First-principles data

the reaction Ru(dmbd)(CO)3* → Ru(CO)3* + dmbd* on Al-terminated RuAl(100) precovered with 1.9 CH3CH(CH2)CH3 per nm², 1.61 nm² cell, dmbd: 2,3-dimethylbutadiene by harmonic transition-state theory on r²SCAN+rVV10//rev-vdW-DF2 (remark: the same calculation in rev-vdW-DF2 missed its lab check on clean surfaces' barriers; DFT didn't follow the whole path; may be too fast, as any rise to the separated fragments isn't counted) -> log10 of the forward rate constant in s⁻¹ (200 °C) 9.0, log10 of the forward rate constant in s⁻¹ (300 °C) 9.8, log10 of the forward rate constant in s⁻¹ (400 °C) 10.3
substitutional nitrogen (N_O) with additional hydrogen near the a-Al$_{2}$O$_{3}$/a-InGaZnO$_{4}$ heterointerface, in the amorphous InGaZnO$_{4}$, 2.5 Å away from interface 1 by HSE06 (remark: one site in one model; the passivant doesn't stay bonded at the defect) -> net spin moment (charge state +5) 1 μB, largest Hirshfeld spin of one atom, on N (charge state +5) 0.51 μB
gaseous Bi2Br6, the dimer of BiBr3, from the C2/m crystal, 2 f.u. per primitive cell by rev-vdW-DF2 -> dipole moment 2.60 D, lowest harmonic wavenumber 13 cm-1
OsAl (space group Pm-3m), Li migration by the vacancy mechanism, on Al's site, paired with a vacancy of Al by PBEsol on r²SCAN geometries (remark: not checked against measurements; a lower, disordered structure isn't counted; in the lowest pair an atom of Os has filled the Al vacancy and left its own site empty) -> solute-vacancy binding energy (positive if they attract) 0.32 eV
amorphous In-Zn oxide (In:Zn = 2:1), O atom (neighbours Zn at 1.99 Å (which has 4 O), In at 2.09 Å (6 O), In at 2.11 Å (4 O), In at 2.22 Å (6 O); 3.51 Å from the defect) at an O vacancy (charge 0; the missing O was bonded to 3 In; nearest metals In at 1.7 Å, In at 2.1 Å, In at 3.4 Å, In at 3.6 Å and In at 3.8 Å) by r²SCAN (remark: not checked against measurements; a learned potential made the glass; it may ionize in a larger cell; with the core hole its sign may differ) -> initial-state O 1s binding-energy shift (relative to its element's mean in the defect-free film) -0.25 eV, initial-state O 1s binding-energy shift (relative to the same atom without the defect) -0.32 eV
hexagonal N1 Ta1 (space group P$\bar{6}$2m, No. 189), interstitial fluorine diffusion, F displacing N from its site, fast direction (near-isotropic), HF and H$_{2}$ each at 1 bar, dilute, no compound formed by r²SCAN+rVV10 + harmonic transition-state theory on rescaled r²SCAN geometries and vibrations (remark: not checked against measurements; a lower path may have been missed) -> log10 of the permeability in atoms/(m s) (100 °C) -64.6, log10 of the permeability in atoms/(m s) (400 °C) -27.8, log10 of the permeability in atoms/(m s) (800 °C) -10.7
lanthanum at the Σ5 (310)[001] symmetric tilt grain boundary in fcc copper, lowest-energy site, one solute atom per 0.81 nm² by r²SCAN -> shortest La-Cu distance from the solute 2.80 Å, Bader charge of the La solute 1.36 e, Voronoi volume of the La solute 16.7 Å³
amorphous mixed oxide of indium, gallium and zinc in the atomic proportions 1:1:2, Ga atom (bonded to 4 O; 3.02 Å from the defect) at interstitial H (charge -1; as H on metal; nearest metals Zn at 1.6 Å, Ga at 1.8 Å, Zn at 2.9 Å, Ga at 3.0 Å and Ga at 3.3 Å) by r²SCAN (remark: not checked against measurements; a learned potential made the glass; usually not the lowest form at this charge; includes a lasting rearrangement of the glass; without the cell's charged background, about 0.2 eV higher per unit of positive charge; with the core hole its sign may differ) -> initial-state Ga 1s binding-energy shift (relative to its element's mean in the defect-free film) -0.23 eV, initial-state Ga 1s binding-energy shift (relative to the same atom without the defect) -0.12 eV